Q: What does LC-ωPBE-D3(BJ)/SMD//B3LYP-D4 give for the aqueous cleavage of the Si-C bond of Si(OH)2F-CH3 (a cluster model of a low-k organosilicate) by HF2⁻ (3 further explicit waters, etchant at 1 mol/L, direct path with no adduct) (remark: this method missed its lab check; the change with temperature is unreliable)?
A: The log10 of the pseudo-first-order Eyring rate constant per bond in s⁻¹ at 80 °C and 1 mol/L etchant is -10.9.

Task: estimate the LC-ωPBE-D3(BJ)/SMD//B3LYP-D4 result for the Si–Si bond-breaking reaction between OH⁻ and Si(GeH3)(SiH3)(OH)-SiH3, a cluster model for SiGe, in water (3 further explicit waters, etchant at 1 mol/L, associative path) (remark: this method missed its lab check; the change with temperature is unreliable).
Answer: log10 of the pseudo-first-order Eyring rate constant per bond in s⁻¹ at 80 °C and 1 mol/L etchant 3.5

Q: What does r²SCAN-D4/SMD//B3LYP-D4 give for the aqueous cleavage of the B-N bond of B(OH)2-NHSiH3 (a cluster model of SiBN) by HF with H3O⁺ (3 further explicit waters, etchant at 1 mol/L, its parts already together, associative path) (remark: this method missed its lab check; the change with temperature is unreliable)?
A: The log10 of the pseudo-first-order Eyring rate constant per bond in s⁻¹ at 80 °C and 1 mol/L preassociated etchant is 5.9.

Q: What does ωB97M-V/C-PCM//B3LYP-D4 give for the Zr–O cleavage reaction Zr(OH)3–OSi(OH)3 + HF + H3O⁺ in water (zirconium silicate cluster model) (3 further explicit waters, etchant at 1 mol/L, its parts already together, a path on which the metal first binds the new group) (remark: this method missed its lab check; the change with temperature is unreliable; the metal has fewer neighbors than in many solids, so may react far more easily than its film; the metal may hold too few waters; ωB97M-V's barriers on metals are below measured ones; forms with a further bridge, which can be much lower, were left out)?
A: The log10 of the pseudo-first-order Eyring rate constant per bond in s⁻¹ at 80 °C and 1 mol/L preassociated etchant is -0.7.

Task: estimate the LC-ωPBE-D3(BJ)/SMD//B3LYP-D4 result for the aqueous oxidation of the Si-Si bond of Si(SiH3)(PH2)(OH)-SiH3 (a cluster model of silicon with phosphorus) by HO2⁻ (3 further explicit waters, etchant at 1 mol/L, multistep oxidation) (remark: this method missed its lab check; the change with temperature is unreliable).
Answer: log10 of the pseudo-first-order Eyring rate constant per bond in s⁻¹ at 80 °C and 1 mol/L etchant 3.6

Q: What does PBE0-D3(BJ)/SMD//B3LYP-D4 give for the aqueous cleavage of the Si-Br bond of Si(SiH3)3-Br (a cluster model of silicon after a halogen's etch) by acid hydrolysis with H3O⁺ (3 further explicit waters, etchant at 1 mol/L, associative path) (remark: this method missed its lab check; the change with temperature is unreliable; rough, as its top isn't a saddle; probably too high, as the hydronium must stay beside the bond)?
A: The log10 of the pseudo-first-order Eyring rate constant per bond in s⁻¹ at 80 °C and 1 mol/L etchant is -2.1 and the log10 of the pseudo-first-order Eyring rate constant per bond in s⁻¹ at 160 °C and 1 mol/L etchant is -1.2.

Q: What does PBE0-D3(BJ)/SMD//B3LYP-D4 give for OH⁻ attack on the germanium model cluster GeH(GeH3)2-H in water with cleavage of the Ge–H bond (1 further explicit water, etchant at 1 mol/L, direct path with no adduct) (remark: this method missed its lab check; the change with temperature is unreliable; with so few waters the separated reactants lie too high, so the etchant seems too reactive; ωB97M-V's barriers for Ge and SiGe are far above those from measured etch rates)?
A: The log10 of the pseudo-first-order Eyring rate constant per bond in s⁻¹ at 80 °C and 1 mol/L etchant is -3.2.

Q: What does LC-ωPBE-D3(BJ)/SMD//B3LYP-D4 give for the cleavage by aqueous OH⁻ of the Si–N bond in the hydrogen-rich nitride or polysilazane cluster model SiH2(NH2)-NHSiH3 (3 further explicit waters, etchant at 1 mol/L, associative path) (remark: this method missed its lab check; the change with temperature is unreliable; ωB97M-V's Si-N barriers are far below those from measured etch rates)?
A: The log10 of the pseudo-first-order Eyring rate constant per bond in s⁻¹ at 80 °C and 1 mol/L etchant is 3.1.